- ZrO2:(Lu,Nb) in the polar Pca2₁ phase, on 12.5% and 12.5% of cation sites respectively, zero pressure, one Zr24Lu4Nb4O64 SQS: r2SCAN+rVV10 effective coordination number around Lu 6.7, mean bond length of lutetium atoms 2.227 Å, effective coordination number around Zr 6.7, mean bond length of zirconium atoms 2.145 Å, effective coordination number around Nb 6.3, mean bond length of niobium atoms 2.037 Å